Calculated properties

r2SCAN+rVV10 run on perovskite CaTiO3 with 1 Bi for Ca and 1 Li for Ca in 8 formula units, lowest arrangement found, stress-free, space group Pm, pseudocubic axes a ≤ b ≤ c (remark: not checked against measurements) finished: lattice constant a = 3.802 Å, lattice constant b = 3.804 Å, lattice constant c = 3.838 Å, volume per formula unit = 55.50 Å³
RPBE//rev-vdW-DF2 run on reaction NbH3Cp2* → NbH2Cp2* + H* on Si-terminated NbSi2(10-12) precovered with 4.9 I per nm², slab cell with a surface area of 2.05 nm² (remark: the surface itself rearranges; any barrier to entering the layer is left out) finished: energy of the transition state relative to the gas-phase reactant = 1.36 eV
r2SCAN on r2SCAN+rVV10 geometries run on bare r-TiO2(110) (rutile phase), Hf atom (in C6H18HfN3; bonded to 3 N, and to 3 O of the surface) of reacted Hf(NMe2)4 (split into C6H18HfN3 (on O and Ti) and C2H6N (on Ti)), at a coverage of 0.87/nm² (remark: other products may be lower) finished: Bader charge of Hf (ground state) = 2.52 e, Bader charge of Hf (with the core hole, counting its charge) = 2.58 e, adsorbate's gain of Bader electrons with the core hole (which overstates the charge transfer) = 0.43
r2SCAN+rVV10 run on Al2SiO5 in non-crystalline form, reaction Al-O + HBr → Al-Br + H-O of one molecule with one Al-O bond, one typical bond, r = 1.91 Å, θ(Al–O–Al) = 95°/164° to it, nearest neighbors of attacked Al: 6 O, of leaving O: 3 Al (remark: a learned potential made the glass; other bonds change too; the molecule falls apart with no barrier) finished: zero-point correction to the reaction energy (from the free gas and the empty glass) = 0.19 eV
HSE06 run on C dangling bond (backed by three C, a C on a Si site of the top layer) with As in place of the C near the interface of SiO2 on the polar faces of 4H-SiC (model 4), depth 1.1 Å in the 4H-SiC, SiO2 on Si-face (0001), interface 1 (remark: one site in one model; this method missed its lab check) finished: transition level above valence band of 4H-SiC (+1/0) = 0.16 eV
HSE06 run on oxygen-vacancy–hydrogen complex near the interface of an amorphous La2O3 film on amorphous SiO2, 3.1 Å from interface 1 on the amorphous La2O3 side (remark: one site in one model; a metastable level; the passivant doesn't stay bonded at the defect; includes a wider rearrangement of the stack; its depth differs with its charge; this method missed its lab check) finished: transition level above valence band of amorphous La2O3 (+2/+1) = 2.19 eV
r2SCAN+rVV10 run on α-cristobalite SiO2(101) with 4.9 single silanols per nm², reaction Ge-O-H* + InMe3 → Ge-O-InMe2* + CH4 (next cycle's ligand exchange; following O-H* + GeCl4 → O-GeCl3* + HCl and then O-GeCl3* + H2O → O-GeCl2(OH)* + HCl and then O-GeCl2(OH)* + H2O → O-GeCl(OH)2* + HCl and then O-GeCl(OH)2* + H2O → O-Ge(OH)3* + HCl; the grafted Ge is bonded to one O of the surface), 1.63 nm² cell finished: calculated gap of the thin slab with its surface states (before the step) = 6.47 eV, calculated gap of the thin slab with its surface states (at the transition state) = 4.68 eV, calculated gap of the thin slab with its surface states (after the step, with any gaseous product gone) = 4.88 eV
BEEF-vdW on rev-vdW-DF2 geometries run on (100) face of bare copper, ordered monolayer of the carboxylic acid C7H5F9O2 (R-COOH → RCOO* + ½ H2, R = 1H,1H,2H,2H-perfluorohexyl) (remark: not checked against measurements; a small difference, which magnifies errors) finished: reaction energy per added molecule (on going from 2.25 to 2.63 per nm², negative if favourable) = -1.2 eV, reaction energy per added molecule (on going from 2.63 to 3.16 per nm², negative if favourable) = -1.2 eV